compound	symmetry	method	result
Rb8Rh3O8	C2/m	r²SCAN+rVV10	magnetisation 0.060 T; spin polarisation at Fermi level -28 %
SrCaMnS3	Pnma	r2SCAN meta-GGA	computed least direct gap 2.24 eV
C25H34O3	P1	r²SCAN+rVV10 shifted to the HSE06 gap	onset of direct absorption at 1 per μm 4.57 eV; computed onset above band gap 0.46 eV; onset of direct absorption at 10 per μm 5.08 eV; direct absorption at 589 nm 0.00 per μm; efficiency of an ideal solar cell 0.5 μm thick by direct absorption 0.0 %
BaCaCdBi2	Cmc21	r²SCAN+rVV10	nearest neighbours (Cd–Bi) 2.93 Å; nearest neighbours (Ca–Bi) 3.22 Å; nearest neighbours (Ba–Bi) 3.52 Å
Ba2Ag2In3	C2/m	r2SCAN meta-GGA	mean Bader charge (Ba) 1.16 e; mean Bader charge (Ag) -0.66 e; mean Bader charge (In) -0.33 e
MgSi	Cmcm	r2SCAN meta-GGA	mean Bader basin volume (Mg) 6.7 Å³; mean Bader basin volume (Si) 30.5 Å³
In5As3S3	Pmm2	r²SCAN+rVV10	band centre from the valence band top (filled shells, As 4p) -2.58 eV; electrons per atom (filled shells, S 3p) 4.6; band centre from the valence band top (filled shells, S 3p) -2.55 eV
Zr2NbAl2	P4/mbm	r2SCAN meta-GGA	resistivity times mean free path along worst axis 21.7 ×10⁻¹⁶ Ω m²